{"formula": "half-Heusler NiTiGe", "xc": "DFT-PBEsol", "volume [Å³/atom]": 15}
{"formula": "AlNbZr", "sg": "I4/mmm", "xc": "AM05", "density of states within about 0.4 eV of the Fermi level [states/eV per atom]": 0.840}